DFT results

Crystal & Symmetry & Case & Functional & Remark & Formation energy [eV per atom] & observed \\
\hline
La3CuPbSe7 & P63 & - & AM05 & doubtful: it includes the strain energy of another functional's geometry & -1.3 & - \\
monoclinic CaSeF$_6$ & C2/m & - & MS1 & doubtful: it includes the strain energy of another functional's geometry & -2.5 & - \\
cubic HfAgZn$_2$ & Fm$\bar{3}$m & - & hybrid DFT (HSE06) & doubtful: it includes the strain energy of another functional's geometry & 0.0 & - \\
tetragonal CaFe$_2$C$_2$ & I4/mmm & - & PET-OMat-S (machine-learned potential) & - & -0.1 & - \\
tetragonal Rb$_2$Sc$_2$Bi$_2$S & I4/mmm & - & optPBE-vdW & - & -1.0 & - \\
filled skutterudite CaOs$_4$Sb$_{12}$ & - & - & PET-OMat-S (machine-learned potential) & - & -0.1 & - \\
orthorhombic Ba$_2$Ti$_{13}$O$_{22}$ & Cmce & - & DFT (r2SCAN) & - & -3.2 & - \\
monoclinic Pb$_3$SSe$_2$ & C2/m & C2/m order & MS0 & doubtful: it includes the strain energy of another functional's geometry & -0.5 & - \\
tetragonal Sc$_4$Pd$_3$Zn & P4/mmm & - & optB88-vdW & - & -0.8 & - \\
cubic LaPd$_5$ & F$\bar{4}$3m & - & SevenNet-0 (machine-learned potential) & - & -0.6 & - \\
trigonal InBP$_2$ & P3m1 & - & SOGGA11 & - & 0.1 & - \\
MnTe2 & Fd-3m & - & SCAN+rVV10 & - & -0.4 & MnTe2 (Pa-3): formation enthalpy = -30 kcal/mol, or -0.434 eV/atom (298 K) \\
rhombohedral Ti$_3$CoS$_6$ & R3 & R3 order with 50% unlike pairs & PET-OMat-S (machine-learned potential) & - & -1.2 & - \\
C4H10S & P1 & - & rVV10 & - & -0.2 & - \\
trigonal PbBeZn$_2$Te$_4$ & P3m1 & - & r2SCAN+D3(BJ) & doubtful: it includes the strain energy of another functional's geometry & -0.4 & - \\
trigonal CrMo$_3$C$_2$N$_2$ & P3m1 & - & RPA@r2SCAN & - & -0.3 & - \\